Computed values

- In₂Ga₂AlAs₅ (No. 8): PBE ΔH_f -0.32 eV per atom
- In₂GaAl₂As₅ (No. 8): MACE-MPA-0 (machine-learned potential) ΔH_f -0.35 eV per atom
- Ca₄BiSbO (No. 63): LDA electron band mass 0.18 m_e
- Fe₃Co₃IrIn (No. 47): r2SCAN density of states within about 0.4 eV of the Fermi energy 0.312 states/eV per atom, spin polarization ratio near the Fermi energy -5.26 %, highest spin magnetic moment among all atomic sites 3.172 Bohr magnetons